PBEsol gives wurtzite AlN with Sr on 25% of the cation sites and Ge on 25% of the cation sites (stress-free, one quasi-random Al24Sr12Ge12N48 cell) (remark: not checked against measurements) an a-axis lattice constant of 3.346 Å and a c-axis lattice parameter of 5.256 Å.